Q: What does G0W0 from r2SCAN, before the exciton give for BeTe₂Zn (P4̄m2, #115)?
A: The theoretical fundamental gap from G0W0 without electron–hole interaction is 2.99 eV.

Task: estimate the G0W0 from r2SCAN, before the exciton result for Li₂O₇P₂Pd (Imma, #74).
Answer: theoretical fundamental gap from G0W0 without electron–hole interaction 4.02 eV